DFT results

When C9H4N2O4Pb (P2_1/c, monoclinic) is calculated with r²SCAN+rVV10, the c-axis hole effective mass is 1.2 m₀. When AgPbBrCl2 (P2_1/m, monoclinic) is calculated with r²SCAN+rVV10, the average electron effective mass is 0.47 m₀. We ran r2SCAN on NaLuAs2O7 (C2) and found that its volume per atom is 14.0 Å³/atom. We ran r2SCAN on LaHfTa3O11 (C2, monoclinic) and found that its zz component of the Hf electric-field-gradient tensor in its principal axis system is -21.4 ×10²¹ V/m², its EFG asymmetry parameter η at the Hf site is 0.94, its abs(C_Q) for Hf is 1746 MHz and its highest Hf NQR frequency is 338 MHz.